S1 Te1 W1, two-dimensional (2D) nanosheet, two layers, parallel, S over Te
functional: PBE+D3(BJ)
remark: doubtful
conduction band minimum below the vacuum level: 3.0 eV

In1 S1, two-dimensional (2D) nanosheet, two layers, turned 180°, S over S
functional: DFT (r2SCAN)
conduction band minimum below the vacuum level: 4.5 eV

In1 Te1, two-dimensional (2D) nanosheet, two layers, parallel, Te over Te
functional: PBE+D3(BJ)
conduction band minimum below the vacuum level: 4.0 eV

SnSe2, sheet
functional: DFT (r2SCAN)
conduction band minimum below the vacuum level: 5.2 eV

Cl2 Mg1, two-dimensional (2D) nanosheet, two layers, parallel, Cl over Mg
functional: HSEsol
conduction band minimum below the vacuum level: 2.0 eV

Mo1 S2, two-dimensional (2D) nanosheet
functional: r2SCAN+rVV10
conduction band minimum below the vacuum level: 4.2 eV

BiSbSe3, sheet, two layers, parallel, Se over Se
functional: DFT-LDA
conduction band minimum below the vacuum level: 5.3 eV

Sb2 Se2 Te1, two-dimensional (2D) nanosheet
functional: PBE+D3
remark: doubtful
conduction band minimum below the vacuum level: 3.9 eV